Simulation summary

According to r2SCAN on r2SCAN+rVV10 geometries, a surface Ru atom (bonded to 9 Ru, and to Ga and Cl of the adsorbate; 0.1 Å above the adsorbate-free surface's top heavy atom; one of 3 alike) beside intact adsorbed GaCl3 on bare (0001)-oriented ruthenium surface (coverage 0.99 per nm²) (remark: at best metastable, as a reacted form is lower) has a Bader effective charge of ruthenium in the ground state of -0.01 e and a Bader charge of Ru with the core hole (hole charge included) of -0.28 e.

At the r2SCAN on r2SCAN+rVV10 geometries level, a surface Ru atom (bonded to 6 Al and 4 Ru, and to F of the adsorbate; level with the adsorbate-free surface's top heavy atom) beside reacted HF (split into F (on Al and Ru) and H (on Ru)) on bare RuAl(110) (coverage 1.00 per nm²) (remark: other products may be lower) shows a Bader effective charge of ruthenium in the ground state of -1.48 e and a Bader charge of Ru with the core hole (hole charge included) of -1.35 e.